Compound, Symmetry, System, Theory, Remark, Result
Ge2 Te3, P-31m, "(10-11) face, Te termination above Ge", r²SCAN+rVV10, -, workfunction 4.72 eV
orthorhombic Ca3AsN, -, "substitutional Eu on the Ca site, site 4c at 0.01 0.25 0.04", r²SCAN with HSE06 band edges, -, (0/1+) level relative to the valence band maximum 0.82 eV; (0/1+) level's depth below the conduction band minimum 0.88 eV
NdRe2, P63/mmc, "(0001) surface, ending in half a plane of Re over Nd", r2SCAN, -, scalar surface stress ½ Tr f (positive if tensile) 3.8 N/m
In2 P4 Sn1 Zn1, I-42m, P monovacancy, r²SCAN with HSE06 band edges, -, 0–0 transition energy for hole capture starting from charge state 0 0.75 eV; reorganization energy for hole capture by the q = 0 defect 0.42 eV; mean energy of the phonons coupled to hole capture by a centre of charge 0 14 meV; lower bound on the electron–phonon coupling strength (Huang–Rhys S) for hole capture at defect charge 0 30.7; classical activation barrier to radiationless hole capture at a centre of charge 0 0.06 eV
Fe1 Ni4 Y1, Cmmm, "(001) face, YNi2 termination above FeNi2", r2SCAN, -, workfunction 4.13 eV
Co0.75Cr0.25Si, P213, random solid solution, r2SCAN, -, site-averaged size of the atomic-sphere spin moment on cobalt 0.41 Bohr magnetons; site-averaged size of the atomic-sphere spin moment on chromium 0.79 Bohr magnetons
MnTe2S6, C2/m, "(20-1) surface, ending in 2 S over S", r²SCAN+rVV10, -, scalar surface stress ½ Tr f (positive if tensile) 0.0 N/m
K1 O3 P1, P21/c, "substitutional F on the O site, site 4e at 0.27 0.55 0.03, in the growth that favours it most", r²SCAN with HSE06 band edges, -, formation energy in the +1 charge state with the Fermi level at the valence band maximum -2.57 eV; formation energy in the 0 charge state with the Fermi level at the valence band maximum 2.15 eV; formation energy in the -1 charge state with the Fermi level at the valence band maximum 5.85 eV
Ge1 Rh1 Te1, Pbca, substitutional N on the Te site, HSE06, -, (1−/0) level relative to the valence band maximum 0.14 eV; (1−/0) level's depth below the conduction band minimum 0.52 eV
Hf5 Te4, I4/m, isolated Ni impurity, r2SCAN, it replaces Hf; with a chemical potential of -0.25 eV for the replaced atom, ΔH_sol (elemental solute reference) 0.51 eV
C2 Nb1 Ti2, C2/c, -, r2SCAN, -, V/N 12.5 Å³/atom
La1 O3 Y1, Imma, "(010) face, half a plane of LaO termination above O, from the bulk band edges", HSE06, -, electron affinity (EA) -1.05 eV
Bi12 Ge1 O20, I23, -, r2SCAN, -, formation energy per atom -1.36 eV/atom
Y3Au2In, P4/mmm, "(100) surface, ending in Au2In over 3 Y", r2SCAN, -, workfunction 4.37 eV
Cu2 Fe1 S4 Si1, Pmn21, "(120) face, CuS termination above SiS and CuS, from the bulk band edges", r2SCAN, -, electron affinity (EA) 4.42 eV
Ba2 Bi2 Mg1, Cmc21, "(100) face, Ba2 Bi2 Mg1 termination above Ba2 Bi2 Mg1", r²SCAN+rVV10, -, displacement of surface magnesium atoms away from the middle of the slab -0.08 Å
H4 O4 P2 Sr1, C2/c, -, r²SCAN+rVV10, -, calculated 1L band gap 5.98 eV; calculated monolayer direct band gap 6.02 eV
BaZn(CO3)F2, P63/m, N on O's site, r²SCAN with HSE06 band edges, further charges may be stable, number of unpaired electrons in the 0 charge state 1; number of unpaired electrons in the -1 charge state 0.00
hexagonal La2O3, P-3m1, substitutional C on the La site, HSE06, C_La can rearrange into a lower defect; the host may rearrange around C_La(+3), total magnetization for charge state q = +3 2 Bohr magnetons
Fe1 Ga1 Nd3 Se7, P63, "(10-10) face, half a plane of Fe termination above Se, Se, Se, Nd, Nd, Se, GaSe, Nd, Se, Se, Se, Se, Nd, GaSe, Se, Nd, Nd, Se, Se, Se, 2 Fe and Se", r2SCAN, -, surface energy per unit area 0.50 J/m2
Ag2 Al1 Ga1 O4, P-3m1, substitutional Mg on the Al site, r²SCAN with HSE06 band edges, further charges may be stable, (1−/0) level relative to the valence band maximum 0.36 eV; (1−/0) level's depth below the conduction band minimum 2.06 eV
Hf7TiO16, P1, "N on O's site, site 1a at 0.88 0.13 0.76", r²SCAN with HSE06 band edges, further charges may be stable, number of unpaired electrons in the +3 charge state 0.00; number of unpaired electrons in the +2 charge state 1; number of unpaired electrons in the -1 charge state 0.00
Hf3ZrS8, R-3m, Al on Zr's site, HSE06, -, (1−/1+) level relative to the valence band maximum 0.33 eV; (1−/1+) level's depth below the conduction band minimum 1.37 eV
BeSnAsP, Cc, "(010) surface, ending in As over Sn", r2SCAN, -, displacement of surface arsenic atoms away from the middle of the slab 0.10 Å